[rev-vdW-DF2] Al(N(CH3)2)I2 adsorbed on Al-terminated θ-CuAl2(001): shortest Al_ads–Al_surf distance = 2.59 Å, shortest N–Al bond length between adsorbate and surface = 2.02 Å, shortest I–Al bond length between adsorbate and surface = 3.02 Å, Al–N bond length in the adsorbate = 1.97 Å, C–N bond length in the adsorbate = 1.49 Å, largest Al-I bond length inside the adsorbate = 2.63 Å
[r2SCAN meta-GGA] non-crystalline In–Ga–Zn oxide with [In]:[Ga]:[Zn] = 5:1:3, In atom (bonded to 6 O; 2.60 Å from the defect) at interstitial H (charge -1; as a hydroxyl; nearest metals In at 2.5 Å, In at 2.6 Å, In at 2.6 Å, In at 2.7 Å and Zn at 3.4 Å) (remark: such values missed their lab check, which had only other elements; a learned potential made the glass; it may ionize in a larger cell; metals trap two of the electrons, and in HSE06 such forms are almost never as stable as charge +1; includes a lasting rearrangement of the glass): ¹¹⁵In quadrupolar coupling constant C_Q = -170 MHz, electric-field-gradient (EFG) asymmetry η = 0.11
[r²SCAN with HSE06 band edges] rutile SnO2, Mn interstitial (Mn_i) (remark: a lower state may be missing; an unsure finite-size correction): E_ZPL (electron capture, initial charge +4) = 1.87 eV, relaxation energy E_rel (electron capture, initial charge +4) = 1.14 eV, average phonon energy ⟨ħω⟩ for electron trapping at a defect of charge +4 = 60 meV, HR factor S, lower limit (e⁻ capture, charge state +4) = 19.2, classical barrier height Eb for radiationless electron capture at defect charge +4 = 0.11 eV, emission bandwidth at 300 K for electron capture by a center of charge +4 = 0.68 eV
[r²SCAN+rVV10 with HSE06 band edges] 1T-HfS2, Ta interstitial (Ta_i), Ta chemical potential of 0 eV relative to its elemental reference (remark: a lower state may be missing; not checked against measurements): E_form at the VBM (q = +3) = -3.39 eV, E_form at the VBM (q = +2) = -2.30 eV, E_form at the VBM (q = +1) = -0.95 eV, E_form at the VBM (q = 0) = 0.89 eV, defect formation energy at mid-gap = -0.61 eV
[DFT (PBEsol)] orthorhombic Ni1 Si1 (Pnma), randomly placed C atoms on Si sites, 6.2 defects per 100 lattice sites, i.e. 12% of the Si sublattice: crystal density = 6.16 g cm⁻³, volume change relative to the perfect crystal with the same number of lattice sites (uncertainty at least 0.5 percentage points) = -3.5 %
[optB88-vdW//PBE0-D3(BJ)] gas-phase reaction Rh(EtCp)(CO)2 → Rh(CO)2 + EtCp (remark: not checked against measurements): ΔrH(298 K) = 348.1 kJ/mol
[HSE06 hybrid DFT] germanium-doped wurtzite Al0.75Sc0.25N (12.5% of the cation sites) with 4.17% compensating cation vacancies, cell and ions relaxed to zero stress, single Al28Sc12Ge6N48 SQS cell: longitudinal bulk acoustic wave velocity along the c axis, open circuit = 8.70 km s⁻¹
[r²SCAN-D4/SMD//B3LYP-D4] aqueous-phase reaction in which H2O2 oxidizes the Si-H bond of a Si(GeH3)2(SiH3)-H cluster used to model SiGe, 1 M etchant, +3 explicit H2O, multi-step oxidation (remark: this method missed its lab check; in ωB97M-V/SMD it lies below a neighboring minimum, so is no barrier from that side): first transition-state Gibbs energy referenced to infinitely separated reactants (silicon–oxygen bond formation and 2 hydrogen transfers, 25 °C) = 83.7 kJ/mol
[r²SCAN-D4//ωB97X-D3(BJ)] I atom loss from gaseous PO2I to form PO2 (remark: not checked against measurements): BDE at 0 K = 2.18 eV
[r²SCAN+rVV10] fluorinated monoclinic ZrO2(-111), with 18.0 F per nm², etch step *ZrF5 + HF(g) → *ZrF5-F + H (on 1 O) (HF splitting its H-F bond), lateral cell size: 1.33 nm² (remark: the surface is metastable, as it has a lower form): ZPE(TS) − ZPE(adsorbed reactant) = 0.01 eV, zero-point energy difference, transition state minus isolated reactants = 0.09 eV, zero-point contribution to the adsorption energy of the reactant = 0.08 eV
[r²SCAN+rVV10] a-SiCN:H with 39 at.% H (modeled as Si36N22C28H54), reaction Si-H + H2S → Si-SH + H2 of one molecule with one Si-H bond, one representative site: d(Si–H) = 1.5 Å, attacked Si neighbors 1 H + 1 N + 2 C, leaving H neighbors 1 Si (remark: not checked against measurements; the glass is a bond-switching model): initial-state energy (molecule next to the bond) referenced to the free gas and the bare glass = -0.46 eV
[r²SCAN+rVV10] P42/nmc-phase Hf0.5Zr0.5O2 whose cation sites are 6.25% Al and whose O sites are 1.56% vacant, the vacancies compensating the dopant, coherent with the (111) plane of the polar phase at -2% biaxial strain, in its own most stable orientation, one SQS supercell (Hf15Zr15Al2O63) (remark: the tetragonal cell is distorted, and is tetragonal only on average): CN_eff(O) = 3.1, average bond length lav of O = 2.108 Å
[ωB97M-V//ωB97X-D3(BJ)] the gas-phase ligand exchange MoF6 + Al(CH3)3 → Mo(CH3)F5 + Al(CH3)2F (remark: not checked against measurements): activation enthalpy at 298 K relative to the separated reactants on the singlet surface = 7.4 kJ/mol
[DD-RSH-CAM] ceria (CeO2) (Fm-3m), As dopant on an O site (AsO) (remark: r2SCAN misplaces the host's 4f levels; this method missed its lab check): charge-state transition level (+3/+5) referenced to the VBM = 3.28 eV, charge-state transition level (+3/+5) under the CBM = 1.86 eV
[RPBE] CaF2-type CoSi2, Co antisite on the Si site (CoSi) (remark: not checked against measurements): triply degenerate eigenvalue of the elastic dipole tensor (> 0 for dilatation of the crystal) = 0.0 eV
[rev-vdW-DF2] BN(C(CH3)(NCH3))(CH3)* on Ir(111) (remark: this method missed its lab check): energy of formation from BH3(g), NH3(g), CH4(g) and H2(g) = 0.34 eV
[transition-state theory on optB88-vdW//r²SCAN+rVV10] clean tungsten (110) surface, reaction [CH3O3S]* + Hf(NMe2)4 → NMe2* + [CH3O3S]Hf(NMe2)3* (Hf(NMe2)4 = tetrakis(dimethylamido)hafnium) at a full inhibitor layer of methanesulfonic acid (bound by MeSO3H → CH3SO3* + ½ H2; 6.1 per nm²), less one molecule per cell,, lateral cell area 1.48 nm², under 10 Pa of gas (remark: not checked against measurements; a lower path may exist; an unconfirmed saddle; its electronic state is in doubt; with estimated vibrations): log10[k(250 °C)/s⁻¹] for the adsorbed precursor state reacting = -13.0
[RPBE//rev-vdW-DF2] Ru(cyclo[C(C(CH3)2)CHCHC(CH3)CHCH])(chd) adsorbed on Ru(10-11), chd: 1,3-cyclohexadiene (remark: the same calculation in rev-vdW-DF2 missed its lab check): formation energy (reference species: Ru(s), CH4(g), H2(g)) = 17.94 eV
[rev-vdW-DF2] reaction Ta(N(CH3)2)4N* + H* → Ta(N(CH3)2)3N* + HN(CH3)2* on N-terminated ε-TaN(10-11): length of the breaking Ta-N bond in the transition state = 2.59 Å, length of the forming N-H bond in the transition state = 1.24 Å, modulus of the imaginary harmonic frequency of the transition structure on a rigid slab = 722 cm-1, q_Bader(ads) at the TS = -1.04 e, zero-point vibrational energy correction to the forward reaction barrier = -0.02 eV
[HSE06 ΔSCF on r²SCAN+rVV10 geometries] hydroxylated β-Ga2O3(010), with 5.8 terminal OH and 5.8 bridging OH per nm², surface O atom (bonded to 2 Ga, and to Hf of the adsorbate; 1.6 Å below the adsorbate-free surface's top heavy atom) beside the adsorbed product of the step O-H* + Hf(NEtMe)4 → O-Hf(NEtMe)3* + HNEtMe, coverage 0.73 per nm² (remark: its lab check passed, but had no case like this; the product may have lower forms): O 1s binding energy (referenced to the vacuum level of the adsorbate-free surface, calibrated to one measured line) = 535.30 eV, oxygen 1s core-electron binding energy shift (ΔCEBE) from the same level in the substrate = -0.45 eV
[transition-state theory on r²SCAN+rVV10] clean C54-TiSi2(001), reaction [C4H9S]* + HfCl4 → Cl* + [C4H9S]HfCl3 at a full inhibitor layer of butanethiol (bound by BuSH → C4H9S* + H*; 5.1 per nm²), less one molecule per cell,, lateral cell area 1.57 nm², under 10 Pa of gas (remark: not checked against measurements; from a constrained structure, not a true saddle; the products lie above the transition state; the slab has a lower form; the top may be a constrained point on the way into the layer; with estimated vibrations): Arrhenius activation energy of the reaction from the adsorbed state at 250 °C = 0.41 eV, log₁₀ of the Arrhenius prefactor for the surface reaction starting from the adsorbed state, in s⁻¹, at 250 °C = 12.1, log10[k(250 °C)/s⁻¹] for the adsorbed precursor state reacting = 8.1, log10 of the reaction probability at 250 °C = -8.9
[PBE0-D3(BJ)] gas-phase reaction GeMe3(O2CH) → GeMe3 + O2CH (remark: not checked against measurements): bond dissociation energy at 298 K (as an enthalpy) = 418.1 kJ/mol, reaction entropy at 298 K and 1 bar = 175 J/(mol K)
[transition-state theory on r²SCAN-D4//PBE0-D3(BJ)] the gas-phase reaction Te(NEtMe)2 + H2O → Te(NEtMe)(OH) + HNEtMe (remark: not checked against measurements; the barrier from the reactants' complex may be much higher): log10 of the pseudo-first-order rate constant in s⁻¹ at 100 Pa of co-reactant and 200 °C = 0.3, log10 of the pseudo-first-order rate constant in s⁻¹ at 100 Pa of co-reactant and 300 °C = 0.7, log10 of the pseudo-first-order rate constant in s⁻¹ at 100 Pa of co-reactant and 400 °C = 0.9
[PBEsol on r²SCAN+rVV10 geometries] rock-salt MgO supercell with 4 of its 16 Mg atoms replaced by Be, (111) epilayer with -2% biaxial strain, single SQS realization, P1 symmetry, pseudocubic lattice constants a ≤ b ≤ c (remark: not checked against measurements; for one orientation of the dopants): avg. O Born effective charge (BEC, aa component) = -1.95 e, avg. O Born effective charge (BEC, bb component) = -1.95 e, average Born effective charge of O along the c axis = -1.94 e